With G0W0@ωB97X-D3(BJ)//ωB97X-D3(BJ), we obtain for gaseous RhCp(cod) (name: (1,5-cyclooctadiene)(cyclopentadienyl)rhodium) (remark: not checked against measurements) an electron binding energy of occupied level 25, numbered downward from the highest with degenerate levels taken together of 21.8 eV, an electron binding energy of occupied level 26, numbered downward from the highest with degenerate levels taken together of 22.3 eV, an electron binding energy of occupied level 27, numbered downward from the highest with degenerate levels taken together of 24.0 eV, an electron binding energy of occupied level 28, numbered downward from the highest with degenerate levels taken together of 25.6 eV and an electron binding energy of occupied level 29, numbered downward from the highest with degenerate levels taken together of 26.8 eV. With G0W0@ωB97X-D3(BJ)//ωB97X-D3(BJ), we obtain for gaseous Co(CO)2(NO)(thf) (name: dicarbonyl(nitrosyl)(tetrahydrofuran)cobalt) (remark: not checked against measurements; spin-contaminated) an electron binding energy of occupied level 25, numbered downward from the highest with degenerate levels taken together of 16.4 eV, an electron binding energy of occupied level 26, numbered downward from the highest with degenerate levels taken together of 17.7 eV, an electron binding energy of occupied level 27, numbered downward from the highest with degenerate levels taken together of 17.8 eV, an electron binding energy of occupied level 28, numbered downward from the highest with degenerate levels taken together of 18.8 eV, an electron binding energy of occupied level 29, numbered downward from the highest with degenerate levels taken together of 19.0 eV and an electron binding energy of occupied level 30, numbered downward from the highest with degenerate levels taken together of 19.9 eV. Calculations on gaseous NbCl4(NHtBu) (name: (tert-butylamido)tetrachloroniobium) with G0W0@ωB97X-D3(BJ)//ωB97X-D3(BJ) (remark: not checked against measurements) yield an electron binding energy of occupied level 25, numbered downward from the highest with degenerate levels taken together of 28.4 eV.